Simulation summary

When the transition state for the protolysis reaction NbI5 + (CH3)2NNH2 → Nb(CH3N(CH3)NH)I4 + HI in the gas phase (singlet path) is calculated with ωB97X-D3(BJ), the r(Nb–I) for the bond being broken is 4.05 Å, the Mayer bond index of the breaking Nb···I bond is 0.17, the r(H–N) for the bond being broken is 1.10 Å, the Mayer bond index of the breaking H···N bond is 0.68, the forming Nb–N bond length is 2.13 Å and the Mayer bond order (MBO) of the Nb–N bond being formed is 1.12.